[PBEsol] orthorhombic AuCu3In2 [Amm2, orthorhombic]: calculated bandgap energy = 0.00 eV
[AM05] monoclinic Ca2ZrTiO6 [C2/m, monoclinic], with the lattice vectors of Sr2ZrTiO6: calculated bandgap energy = 2.60 eV
[r2SCAN] orthorhombic CaIn2O4 [Cmcm, orthorhombic], biaxial ε∥ = +0.5%, (100) plane: calculated bandgap energy = 2.33 eV [experiment: unstrained CaIn2O4 (Pnma): band gap 3.2 eV (powder, approximate, RuO2-loaded photocatalyst)]
[MVS] orthorhombic TiO2 [Pna21, orthorhombic], uniaxial ε_[010] = +2%, ε⊥ = 0: calculated bandgap energy = 3.87 eV [experiment: unstrained TiO2 (phase not stated): band gap 3.0 eV (298 K)]